DFT results

At the DFT (PBE) level, zinc-blende tin carbide shows a computed minimum vertical band gap of 0.617 eV.
According to DFT (PBEsol), orthorhombic ordered Ta$_{0.5}$Nb$_{0.5}$As$_{0.5}$P$_{0.5}$ (space group Imm2) (under uniaxial strain of +1.5% in the [100] direction) has an elastic strain energy of 2.661 meV/atom and a uniaxial tensile stress (negative in compression) of 3.538 GPa.